Task: estimate the RPBE result for an atom of chlorine in place of silicon at the coincidence boundary between Si-terminated (111) CoSi2 and Ta-terminated (0001) TaN of the WC structure type (one solute atom per 0.86 nm², matched at 7:12 surface cells, rotated by 10.9°, TaN strained by -2.2% and -2.2%) (remark: not checked against measurements; an idealized interface, with no sites tried inside the TaN).
Answer: E_seg,min (from a substitutional site in bulk CoSi2, negative if bound) -0.83 eV

Q: What does RPBE give for Cl substituting for Si at the coincidence interface of Si-terminated CoSi2(111) with bcc Ta(110) (one solute atom per 1.22 nm², matched at 5:8 surface cells, rotated by 24.7°, Ta strained by 0.5% and -1.5%) (remark: not checked against measurements; an idealized interface, with no sites tried inside the Ta)?
A: The E_seg,min (from a substitutional site in bulk CoSi2, negative if bound) is -0.64 eV.

Q: What does r2SCAN give for Si-site Ag at the coincidence heterointerface of CoSi2(111) (Si termination) with Si3N4(0001) (β phase) (one solute atom per 0.49 nm², matched at 4:1 surface cells, rotated by 0°, Si3N4 strained by -1.2% and -1.2%) (remark: not checked against measurements; an idealized interface, with no sites tried inside the Si3N4; depends on the coverage, as the cell is narrow)?
A: The E_seg,min (from a substitutional site in bulk CoSi2, negative if bound) is -0.56 eV.